Calculations on *Mo(CH2CHCHCH2)2 + *O → *Mo(CH2CHCHCH2)(CH2CHCCH2) + *OH on Mo(110) with rev-vdW-DF2 (remark: the barrier may be far too high, as the path may not begin at the reactant's lowest pose) yield a stretched C-H bond length in the TS geometry (bond breaking) of 1.53 Å, a hydrogen-oxygen distance in the activated complex (bond being formed) of 1.22 Å, an imaginary frequency of the transition state (magnitude, rigid slab) of 1402 cm⁻¹, a total net Bader charge of the adsorbed species in the TS geometry of -2.38 e and a ZPVE correction to the forward barrier height of -0.06 eV.

Calculations on the reaction Ru(Me-amd)2(CO)2* → Ru(CH3NC(CH3)NCH2)(Me-amd)(CO)2* + H* on Ru(10-15) (Me-amd: N,N'-dimethylacetamidinate) with rev-vdW-DF2 (remark: DFT didn't follow the whole path) yield a stretched C-H bond length in the TS geometry (bond breaking) of 1.58 Å, an imaginary frequency of the transition state (magnitude, rigid slab) of 950 cm⁻¹, a total net Bader charge of the adsorbed species in the TS geometry of -1.37 e and a ZPVE correction to the forward barrier height of -0.20 eV.